* monoclinic YScSeS in No. 6: SCAN (remark: doubtful: it includes the strain energy of another functional's geometry) ΔH<sub>mix</sub> relative to YScSe<sub>2</sub> (R3m) and YScS<sub>2</sub> (R3m) 7.985 meV atom⁻¹
* monoclinic Y<sub>2</sub>Sc<sub>2</sub>Se<sub>3</sub>S in No. 6: SCAN (remark: doubtful: it includes the strain energy of another functional's geometry) ΔH<sub>mix</sub> relative to YScSe<sub>2</sub> (R3m) and YScS<sub>2</sub> (R3m) -14.82 meV atom⁻¹